nitrogen substituting for oxygen together with added hydrogen near the amorphous HfO2/amorphous InGaZn4O7 interface, 2.7 Å from interface 1 on the amorphous InGaZn4O7 side by HSE06 (remark: one site in one model; the passivant doesn't stay bonded at the defect) => net spin polarization N↑ − N↓ in charge state +4 2 μ_B, Hirshfeld spin population of the most spin-polarized atom, N, charge state +4 0.96 μ_B
(CO)_Se substitutional defect in an isolated InSe monolayer by HSE06 (remark: such sites, shapes and spins missed their lab check) => total spin moment, charge state +2 0.0 μ_B, total spin moment, charge state +1 1 μ_B, total spin moment, charge state 0 0.0 μ_B, total spin moment, charge state -1 1 μ_B, total spin moment, charge state -2 0.0 μ_B
substitutional defect Pd_Mo in an unsupported 2H-MoS2 sheet one monolayer thick by HSE06 (remark: such sites, shapes and spins missed their lab check) => total spin moment, charge state +2 0.0 μ_B, nearest-neighbor Pd–S distance in charge state +2 2.32 Å, Bader (QTAIM) charge of the Pd atom, q = +2 0.28 e, total spin moment, charge state +1 1 μ_B, nearest-neighbor Pd–S distance in charge state +1 2.31 Å, Bader (QTAIM) charge of the Pd atom, q = +1 0.30 e
O vacancy with added H and OH near the interface of amorphous SiO2 on amorphous InGaZnO4 (model 2), 1.7 Å from interface 1 on the amorphous SiO2 side by HSE06 (remark: one site in one model) => net spin polarization N↑ − N↓ in charge state 0 0.00 μ_B
an O vacancy near the interface of amorphous Al2O3 on amorphous SiO2, 2.1 Å into the amorphous Al2O3 from interface 2, at a site bonded to 3 Al by HSE06 (remark: one site in one model) => net spin polarization N↑ − N↓ in charge state +1 1 μ_B, shortest Al···Al separation across the vacancy, charge state +1 2.89 Å, Hirshfeld spin population of the most spin-polarized atom, Al, charge state +1 0.34 μ_B
an O vacancy near the interface of amorphous Al2O3 on amorphous InGaZnO4, 3.8 Å into the amorphous InGaZnO4 from interface 1, at a site bonded to 3 Ga by HSE06 (remark: one site in one model) => net spin polarization N↑ − N↓ in charge state +2 0.00 μ_B, shortest Ga···Ga separation across the vacancy, charge state +2 3.30 Å
oxygen vacancy (V_O) close to the interface between amorphous Hf0.5Zr0.5O2 and amorphous SiO2, d = 2.7 Å from interface 1 into a-Hf0.5Zr0.5O2, first shell 2 Hf / 1 Zr by HSE06 (remark: one site in one model) => net spin polarization N↑ − N↓ in charge state 0 0.00 μ_B, shortest Hf···Hf separation across the vacancy, charge state 0 3.41 Å
O vacancy near the interface of m-HfO2(001) on a-SiO2, 0.8 Å into monoclinic HfO2 from interface 2, site bonded to 2 Hf by HSE06 (remark: one site in one model) => net spin polarization N↑ − N↓ in charge state 0 0.00 μ_B, shortest Hf···Hf separation across the vacancy, charge state 0 3.23 Å
Si vacancy near the SiO2/Si(001) interface (model 3), 2.0 Å deep on the Si side of interface 2, 4 Si bonds at the site by HSE06 (remark: one site in one model; the defect moves or rebonds away from this site) => net spin polarization N↑ − N↓ in charge state 0 0.00 μ_B, shortest Si···Si separation across the vacancy, charge state 0 2.39 Å
Si_C near the interface of SiO2 with the polar (0001) and (000-1) faces of 4H-SiC, depth 0.4 Å in 4H-SiC from interface 2, C-face (000-1) 4H-SiC/SiO2, 4-fold Si-coordinated site by HSE06 (remark: one site in one model) => net spin polarization N↑ − N↓ in charge state 0 0.00 μ_B, shortest bond length of the Si atom, to Si, charge state 0 2.178 Å, IAO-based partial atomic charge on Si at total charge 0 -0.34 e
near-interfacial V_O defect with one N atom added, a-HfO2 on a-InGa3Zn2O8, 0.2 Å from interface 1 on the amorphous HfO2 side by HSE06 (remark: one site in one model) => net spin polarization N↑ − N↓ in charge state 0 1 μ_B, shortest bond length of the N atom, to Zn, charge state 0 1.95 Å, IAO-based partial atomic charge on N at total charge 0 -0.87 e, Hirshfeld spin population of the most spin-polarized atom, N, charge state 0 0.74 μ_B
Si dangling bond (backed by three Si) with added NH2 near the interface of HfO2 on Si(001), d = 0.6 Å into Si, interface 1: upper Si(001)/HfO2 by HSE06 (remark: one site in one model; the passivant also bonds to other atoms) => net spin polarization N↑ − N↓ in charge state 0 0.00 μ_B
interstitial H atom in the vicinity of the a-Al2O3/a-InGa3Zn2O8 interface, site in a-Al2O3 at 4.1 Å from interface no. 2, bound to 1 O in the +1 state and to 2 Al in the -1 state by HSE06 (remark: one site in one model; its depth differs with its charge) => net spin polarization N↑ − N↓ in charge state -1 0.00 μ_B, shortest bond length of the H atom, to Al, charge state -1 1.716 Å, IAO-based partial atomic charge on H at total charge -1 -0.28 e
substitutional defect Au_Se in an unsupported 2H-WSe2 sheet one monolayer thick by HSE06 (remark: such sites, shapes and spins missed their lab check) => total spin moment, charge state -1 2 μ_B, nearest-neighbor Au–W distance in charge state -1 2.73 Å, Bader (QTAIM) charge of the Au atom, q = -1 -0.37 e
an O vacancy with added H near the interface of amorphous HfO2 on amorphous In3GaZn2O8, 0.0 Å into the amorphous HfO2 from interface 2 by HSE06 (remark: one site in one model; the passivant doesn't stay bonded at the defect) => net spin polarization N↑ − N↓ in charge state +3 0.00 μ_B, shortest bond length of the H atom, to O, charge state +3 0.987 Å, IAO-based partial atomic charge on H at total charge +3 0.36 e
1T-PtSe2 (monolayer, free-standing), defect: Pt adatom by HSE06 (remark: such sites, shapes and spins missed their lab check) => total spin moment, charge state +1 1 μ_B, total spin moment, charge state 0 0.0 μ_B, total spin moment, charge state -1 1 μ_B
a Ge dangling bond (backed by three Ge) near the interface of GeO2 on Ge(001) (model 2), 2.3 Å into the Ge from interface 1 by HSE06 (remark: one site in one model) => net spin polarization N↑ − N↓ in charge state +1 0.00 μ_B, shortest bond length of the Ge atom, to Ge, charge state +1 2.384 Å, IAO-based partial atomic charge on Ge at total charge +1 0.18 e
in-plane V_S–V_S complex in freestanding single-layer 2H-WS2 by HSE06 (remark: such sites, shapes and spins missed their lab check) => total spin moment, charge state 0 0.0 μ_B, total spin moment, charge state -1 1 μ_B